First-principles data

r2SCAN+D3(BJ)-ATM gives the (100) surface of Cs3TaO4 (space group I-42m) (9.2 Å film) an electron affinity of 1.6 eV.